When the oxygen–vacancy complex (ON–VB) in BN in F-43m (charge 0, spin 1, about C3v symmetry, nucleus: B with 4 N at 1.56 Å, 2.89 Å from the atom with the most spin, mean of 3 alike) is calculated with HSE06 hybrid DFT (remark: in a test radical the isotropic part was over 25% off the all-electron value), the isotropic hyperfine parameter a for ¹¹B is -1.04 MHz and the ¹¹B anisotropic hyperfine constant b (A∥ = a + 2b) is 0.38 MHz.